DFT-r2SCAN run on CaNbO₃ [R3c] finished: density of states within about 0.2 eV of the Fermi energy = 0.324 states/eV per atom
GAM run on MgPdCuSi [F-43m] finished: density of states within about 0.2 eV of the Fermi energy = 0.254 states/eV per atom, mean carrier speed at the Fermi energy = 9.780 10⁵ m/s, polycrystalline shear modulus in the Voigt-Reuss-Hill approximation = 64.38 GPa, modulus of elasticity (Hill average) = 168.1 GPa, C11 = 183.6 GPa, C12 = 123.9 GPa
DFT-HSE06 run on SnTi₂Zn [P4/mmm], cell parameters taken from Ti₂ZnAl finished: density of states within about 0.2 eV of the Fermi energy = 0.560 states/eV per atom, mean carrier speed at the Fermi energy = 4.168 10⁵ m/s
DFT-PBEsol run on AuPt₇ [Fm-3m] finished: density of states within about 0.2 eV of the Fermi energy = 1.437 states/eV per atom, polycrystalline shear modulus in the Voigt-Reuss-Hill approximation = 65.25 GPa, modulus of elasticity (Hill average) = 181.3 GPa, C11 = 326.3 GPa, C12 = 245.6 GPa, C44 = 90.02 GPa